Simulation summary

Task: estimate the rev-vdW-DF2 result for C_i (q = 0) in tetragonal La2Pd5P2 in No. 123 (36-atom cell, from the pure elements) (remark: doubtful: it includes the strain energy of another functional's geometry).
Answer: E_f 1.79 eV

Task: estimate the LDA result for Sb_Ga (q = 0) (site 2 of 2) in tetragonal In2Ga3As4Sb in No. 119 (30-atom cell, from the pure elements) (remark: doubtful: it includes the strain energy of another functional's geometry).
Answer: E_f 2.03 eV

Q: What does optPBE-vdW give for V_As (q = 0) (next to 3 Al and 1 In) in trigonal InGaAlAs3 in No. 156 (24-atom cell, from the pure elements)?
A: The E_f is 3.13 eV.

Q: What does SevenNet-0 (machine-learned potential) give for a neutral Cd-on-Zn antisite (site 3 of 3) in CdZn3SnO6 in R3m (33-atom cell, from the pure elements)?
A: The E_f is 0.63 eV.